## Hf5Sn3O (P63/mcm), 119Sn Mössbauer spectrum
r²SCAN results
Sn isomer shift δ (vs. CaSnO₃ or SnO₂): 1.58 mm/s
quadrupole splitting (QS) at the Sn site: 1.20 mm/s
tin electric field gradient (V_zz): 12.6 ×10²¹ V/m²
η_Q(Sn): 0.99